First-principles data

[DFT-PBE] Hf3V3Al6C10 in P-3m1, No. 164: D(E) averaged from about 0.4 eV below to about 0.4 eV above E_F = 0.227 states/eV per atom
[DFT-PBE] La5Pb3 in P6_3/mcm, No. 193: crystal density = 7.683 g/cm³, average nearest-neighbor distance ⟨d_NN⟩ = 3.341 angstrom, a-axis lattice constant = 9.627 angstrom, cell parameter along the c axis = 7.089 angstrom, average nearest-neighbor distance at the 11-coordinate Pb site = 3.618 angstrom